DFT results

When trigonal Ag2CrFS2 (P-3m1, #164) (spin-parallel state) is calculated with WC+U, the net magnetization is 0.50 μB per atom.